Calculated properties

Formula & Functional & Most stable charge with Fermi level in mid gap [e] \\
\hline
chlorine occupying one sulfur site in a single layer of 2H-MoS$_{2}$ in vacuum with both in-plane lattice constants reduced by 2% & rev-vdW-DF2 & 1 \\